Calculated properties

An aluminum-on-boron substitution in T2-phase Ta5B2Ge (Al doping level: 25%) was studied in HSEsol, where its density of states within about 0.4 eV of the Fermi level equals 0.286 states/eV per atom.
Within optB88-vdW, a hafnium-on-yttrium substitution (next to 8 Mg and 6 Y) in SrMg5Y4 (P4/mmm) (on 1 of 16 sublattice sites) is found to have a density of states within about 0.4 eV of the Fermi level of 0.974 states/eV per atom.